Simulation summary

DFT-r2SCAN predicts that Au(001) contact on InP(001) with P replaced by O at the interface (0.72×10¹⁴ per cm²) (remark: an idealized interface; this method failed its lab check on Si and Ge) has an energy to transfer the dopant from the InP interior to the interface of -0.74 eV and a ΔΦBn (doped − undoped) of -0.10 eV.
DFT-r2SCAN predicts that H as an interstitial at the interface of C54-TiSi2(111) on Si(001) (1.12×10¹⁴ per cm²) (remark: an idealized interface; this method failed its lab check) has a segregation energy from bulk Si of -1.88 eV, an E_seg (bulk C54-TiSi2 → interface) of -0.83 eV, a ΔE(Si → C54-TiSi2) for the dopant, bulk to bulk of -1.06 eV and a ΔΦBn (doped − undoped) of 0.00 eV.
DFT-HSE06 gives Bi in place of Si at the interface of CoSi2(001) on Si(001), with half a plane of Co (1.69×10¹⁴ per cm²) (remark: the contact is strongly strained; the reference site may not be converged; an idealized interface; the same calculation in r2SCAN failed its lab check) a segregation energy from bulk Si of -1.20 eV, an energy to transfer the dopant from the CoSi2 interior to the interface of -2.29 eV and a solute partitioning energy from silicon into CoSi2 of 1.09 eV.
DFT-r2SCAN predicts that F as an interstitial at the interface of TiGe2(010) on Ge(001) (1.24×10¹⁴ per cm²) (remark: another sort of site lies lower; the contact is strongly strained; an idealized interface; this method failed its lab check) has a segregation energy from bulk Ge of -1.59 eV, an energy to transfer the dopant from the TiGe2 interior to the interface of -1.35 eV and a solute partitioning energy from germanium into TiGe2 of -0.24 eV.